At the rev-vdW-DF2 level, the band of the symmetric Si-H stretch of SiH3 bonded to Si (one mode per cell) at the reacting site after the step SiH4(g) → SiH3* + H* (at the two atoms of one dimer (bare Si and bare Si)) on clean Si0.25Ge0.75(001)-2×1 (2.5 nm² supercell) (remark: not checked against measurements; the product may have lower forms) shows an infrared intensity per cell for polarization perpendicular to the surface of 8.1 km/mol. At the LAK on r²SCAN+rVV10 geometries level, phosphorus-doped 2H-WS2 (P63/mmc) at a doping concentration of 2.3×10²¹ cm⁻³ (6.25% of S sites) (bulk layered structure, periodically repeated neutral impurities, r2SCAN+rVV10 lattice of the pure host, spin-orbit coupling not included) (remark: the same calculation in HSE06 missed its lab check) shows a computed band gap change of the undoped host at the same hole concentration in a jellium background of 0.006 eV, a conductivity effective mass of the undoped host with an equal hole concentration in jellium of 0.857 m_0 and an unscreened plasma energy E_p of the host crystal with the same hole density compensated by jellium instead of dopant ions of 1.92 eV. At the r²SCAN level, Pt on a lattice site in face-centered cubic Ir (remark: the same calculation in PBEsol missed its lab check) shows a V_rel of 1.0 Å^3, a dE_f/dε for biaxial strain in the (111) plane, tension positive of -36 meV/% and a strain derivative of the defect formation energy under uniaxial tension along [100] of -11 meV/%. According to rev-vdW-DF2, the reaction SiBr3CH3* → SiBr2CH3* + Br* on Si-terminated tetragonal WSi2(112) (remark: this method missed its lab check) has an energy barrier for the surface reaction from the adsorbed initial state of 0.49 eV and an apparent activation energy relative to the gas-phase reactant of -0.03 eV. According to r²SCAN+rVV10 with PBEsol's Born charges and ε∞, TiO2 in its rutile form ((110) film strained 50% of the way to the lattice of WO2, space group Imma, the ideal rutile cell's axes a ≤ b, single domain at 0 K and fixed strain) (remark: this method missed its lab check; undoped rutile TiO2 comes out much too soft) has a ⟨ε_s⟩ of 105, an out-of-plane static dielectric constant of 93.4, a static dielectric constant along a of 85.9, a total (electronic + ionic) dielectric constant along b of 85.9 and a c-axis static κ of 145. According to HSE, Cr_Se in free-standing monolayer 2H-MoSe2 (remark: such sites, shapes and spins missed their lab check) has a net magnetic moment from spin at q = +1 of 5 Bohr magnetons, a Cr–Mo bond length to the nearest neighbor (q = +1) of 2.88 Å, a Bader charge of the Cr atom in charge state +1 of 0.66 e, a Cr–Mo bond length to the nearest neighbor (q = 0) of 2.76 Å, a Bader charge of the Cr atom in charge state 0 of 0.64 e and a Cr–Mo bond length to the nearest neighbor (q = -1) of 2.74 Å. According to ωB97M-V//ωB97X-D3(BJ), the gas-phase dissociative ionization e⁻ + MoCp2H → MoCpH⁺ + Cp + 2 e⁻ (remark: not checked against measurements) has a thermochemical reaction threshold ΔE(0 K) of 11.26 eV. According to transition-state theory on r²SCAN+rVV10, MoCl5 adsorbed on a full inhibitor layer of benzaldehyde (bound by benzaldehyde → C7H5O* + ½ H2; 2.0 per nm²) on clean (110) surface of tungsten (cell footprint 1.48 nm², gas pressure set to 10 Pa) (remark: not checked against measurements; with estimated vibrations) has a log10 of the equilibrium fractional coverage by the intact molecule at 400 °C, ignoring reactions of 0.0. At the r²SCAN+rVV10 level, GeH4 adsorbed on hydroxylated monoclinic ZrO2(-111), with 4.5 bridging OH per nm² (coverage 0.75 per nm², intact) shows a slab deformation energy of 0.01 eV, an adsorbate contribution to the deformation energy of 0.01 eV, an interaction energy of the deformed adsorbate and surface of -0.43 eV, a dispersion component of the adsorption energy from the nonlocal correlation functional of -0.21 eV, a ΔZPE of adsorption of 0.04 eV and a largest harmonic wavenumber of the adsorbed species of 2206 cm-1. At the HSE level, Fe on Al's site in α-Al2O3 (space group R-3c) (charge -1, spin 2, about C1 symmetry, nucleus: O with 3 Al at 1.80 to 1.92 Å and 1 Fe at 2.00 Å, 2.0 Å from the atom with the most spin) shows a ¹⁷O Fermi contact term of -9.26 MHz, an anisotropic part b of the ¹⁷O hyperfine interaction (A∥ = a_iso + 2b) of -1.99 MHz, an e²qQ/h for ¹⁷O of 1.96 MHz, a quadrupole asymmetry parameter of 0.55, a ∫(ρ↑ − ρ↓) dV over the atom's Voronoi cell of 0.048 electrons and a net s-electron spin within the atom's projector augmented-wave sphere of 0.004 electrons. At the LC-ωPBE-D3(BJ)/SMD//B3LYP-D4 level, the reaction of HF2⁻(aq) with the low-k SiOCH model cluster SiF3-CH3 that cleaves the Si–C bond (associative attack at 1 molar etchant, with 3 more water molecules included explicitly) (remark: this method missed its lab check) shows a Gibbs energy change ΔG for forming the prereaction complex from the separated reactants at 25 °C of 28.5 kJ/mol, a Gibbs free energy of the first transition state (Si-F bond formation) relative to the separated reactants at 25 °C of 37.8 kJ/mol, a G(first intermediate, adduct) − G(separated reactants) at 25 °C of 15.9 kJ/mol, a Gibbs free energy ΔG at 25 °C of the second transition state, in which the Si–F bond forms and hydrogen is transferred, referenced to infinitely separated reactants of 42.2 kJ/mol, a relative free energy at 25 °C of the adduct formed as the second intermediate, with the sum of the isolated reactants set to zero of 40.6 kJ/mol and a Gibbs energy of the third transition state relative to the separated reactants (Si-C breaks and 2 H transfers, 25 °C) of 117.5 kJ/mol. According to CCSD(T)//ωB97X-D3(BJ), the gas-phase dissociative electron attachment e⁻ + PH2(OSiMe3) → PH2 + OSiMe3⁻ (remark: not checked against measurements) has a thermochemical reaction threshold ΔE(0 K) of 0.94 eV. According to GGA-PBEsol, the band of the bend of CH bonded to two C (the 5th highest in wavenumber of 6 such; one mode per cell) at the reacting site after the step O-H* + SiPh(OMe)3 → O-SiPh(OMe)2* + MeOH on amorphous SiO2 with 4.1 OH/nm² (1.5 nm² supercell) (remark: not checked against measurements; one small patch, and a learned potential made the glass; the product may have lower forms; rough, from few k-points) has an in-plane infrared intensity I_x + I_y per cell of 0.3 km/mol. According to HSE, a gallium–arsenic divacancy in zinc blende GaAs (space group F-43m) (charge +1, spin 1/2, about Cs symmetry, nucleus: Ga with 4 As at 2.44 to 2.50 Å, 5.91 Å from the atom with the most spin, mean of 2 alike) (remark: sensitive to the k-mesh) has a ∫(ρ↑ − ρ↓) dV over the atom's Voronoi cell of 0.021 electrons, a net s-electron spin within the atom's projector augmented-wave sphere of 0.003 electrons, an atomic p spin population ρ_p (PAW sphere) of 0.015 electrons and an integrated d spin density inside the atomic PAW sphere of 0.002 electrons. At the HSE level, N on the Ga site in wurtzite GaN (space group P6_3mc) (charge +3, spin 1/2, about Cs symmetry, nucleus: Ga with 4 N at 1.93 to 1.95 Å, 1.95 Å from the atom with the most spin) shows a ⁶⁹Ga quadrupole coupling constant of 13.5 MHz, a quadrupole asymmetry parameter of 0.49, a ∫(ρ↑ − ρ↓) dV over the atom's Voronoi cell of -0.002 electrons, a net s-electron spin within the atom's projector augmented-wave sphere of -0.005 electrons, an atomic p spin population ρ_p (PAW sphere) of -0.010 electrons and an integrated d spin density inside the atomic PAW sphere of 0.010 electrons. At the r²SCAN+rVV10 level, wurtzite ZnO with Hf on 2.08% of the cation sites and compensating vacancies on 2.08% of the cation sites (stress-free, one quasi-random Zn46HfO48 cell) (remark: not checked against measurements) shows a longitudinal sound velocity v_33^D of 6.05 km s⁻¹.